Calculated properties

AgCoY4 (space group C2/c, monoclinic), (110) face, t_film = 13.5 Å
functional: hybrid DFT (HSE06)
work function Φ: 3.18 eV

In4Sr3Ge2 (space group C2/m, monoclinic), (010) face, t_film = 6.9 Å
functional: DFT (r2SCAN)
work function Φ: 3.41 eV